Computed values

In2O3 in the amorphous state, In atom (bonded to 4 O; to 5 O without the defect; 2.19 Å from the defect) at an O vacancy with one H 3.8 Å away (charge -1; as H on metal; the missing O was bonded to 3 In; the metals nearest to the vacant site are In at 1.8 Å, In at 1.9 Å, In at 2.2 Å, In at 3.5 Å and In at 3.5 Å) by LAK on r2SCAN geometries (remark: such values missed their lab check, which had only other elements; a learned potential made the glass; it may ionize in a larger cell; metals trap two of the electrons, and in HSE06 such forms are almost never as stable as charge +1) → quadrupole coupling constant C_Q of ¹¹⁵In -365 MHz